{"compound": "CdHgTe₂", "space_group": "P3m1, trigonal", "system": "at a pressure of 1 GPa", "method": "LDA", "dilatation ΔV/V [%]": -2.036}